When a (10-10)-oriented surface of Mn2Ta Laves phase (12.3 Å film) is calculated with PBEsol (remark: doubtful), the E_vac − EF is 4.37 eV.